CuSbCl₄ (space group #12) | DFT-LDA (remark: doubtful: it includes the strain energy of another functional's geometry) | ΔH_f: -0.78 eV/atom
Sr₂NbTiO₆ (space group #123) | revTPSS (remark: doubtful: it includes the strain energy of another functional's geometry) | ΔH_f: -3.05 eV/atom